* zinc-blende GaP (space group F-43m), Ti on Ga's site, charge 0, spin 1/2, about D2 symmetry, nucleus: P with 3 Ga at 2.35 to 2.37 Å and 1 Ti at 2.42 Å, 2.42 Å from the atom with the most spin, mean of 4 alike: PBEsol on HSE06 geometries (remark: another electronic state than HSE06's; the isotropic part lacks core polarization; in a test radical the isotropic part was over 25% off the all-electron value) isotropic ³¹P hyperfine coupling constant -45.7 MHz, dipolar ³¹P hyperfine coupling T (A∥ = A_iso + 2T) -2.91 MHz